Simulation summary

interstitial H in non-crystalline InGaZnO4, 168-atom sample no. 2 by r2SCAN (remark: a learned potential made the glass; not checked against measurements; the RPA puts such levels lower in energy) → transition level below conduction band (+1/-1, between each charge's most stable site, counting only the hydride at -1) -0.96 eV